Simulation summary

HISS+SOC predicts that Nb₅V (space group C2/m) has a theoretical E_gap of 0.00 eV.
hybrid DFT (HSE06) gives In2Al2PAs3 (space group Cmm2) a θD from the mean sound velocity of 330.1 K.